formula	symmetry	method	remark	result
Y2Au3Zn	Fmmm, No. 69	r2SCAN	-	mean Bader charge (Y) 1.79 e; mean Bader charge (Au) -1.17 e; mean Bader charge (Zn) -0.05 e
Co2Ni4Pd3	C2/m, No. 12	r2SCAN	metallic, and in good metals electrons carry most of the heat	bulk over shear modulus 2.87; longitudinal sound speed 5.35 km/s; transverse sound speed 2.61 km/s; mean sound speed 2.93 km/s; Debye temperature 379 K; minimum lattice thermal conductivity 1.1 W/(m K)
ScPt5Zn4	P4/mmm, No. 123	r2SCAN	-	field gradient Vzz (Sc) -3.45 ×10²¹ V/m²; field gradient's asymmetry (Sc) 0.00; quadrupole coupling size (Sc) 18.4 MHz; highest NQR line (Sc) 3.93 MHz
LaZrSbO6	P-31c, No. 163	r2SCAN shifted to the HSE06 gap	-	refractive index at 589 nm (across c) 1.97; refractive index at 589 nm (along c) 1.90
Ca2YAgS4	P2/m, No. 10	r2SCAN	-	hole mass (along b) 0.51 m_e; hole mass (along [101]) 0.81 m_e; hole mass (along [10−1]) 7.1 m_e
Cs2CoF6 (cesium hexafluorocobaltate(IV))	Fm-3m, No. 225	r2SCAN+U	-	energy above hull 0.0 meV/atom; density 4.13 g/cm³
Mg3Ag2Sn	P4/mmm, No. 123	r2SCAN	metallic, and in good metals electrons carry most of the heat	bulk over shear modulus 3.76; longitudinal sound speed 3.80 km/s; transverse sound speed 1.69 km/s; mean sound speed 1.90 km/s; Debye temperature 209 K; minimum lattice thermal conductivity 0.54 W/(m K)
Ca2InN2	C2/m	r2SCAN	-	bulk modulus 73 GPa
Pd5Cu7	C2/m, No. 12	r2SCAN	-	colour CIELAB (L*) 82; colour CIELAB (a*) 1; colour CIELAB (b*) 6; colour CIELAB (C*) 6
K2Sc2TeS6	C2/m	r2SCAN+rVV10	-	calculated least direct gap slope with log volume -0.56 eV; hydrostatic bulk modulus 40.7 GPa
CaMg2MoN4	Pmn21, No. 31	r2SCAN	-	field gradient Vzz (Ca) -2.30 ×10²¹ V/m²; field gradient's asymmetry (Ca) 0.10; quadrupole coupling size (Ca) 2.27 MHz; highest NQR line (Ca) 0.486 MHz; field gradient Vzz (Mg) 0.65 ×10²¹ V/m²; field gradient's asymmetry (Mg) 0.32
PaOBr	R-3m	r2SCAN+rVV10	-	mean Bader basin volume (Pa) 20.6 Å³; mean Bader basin volume (O) 11.6 Å³; mean Bader basin volume (Br) 34.4 Å³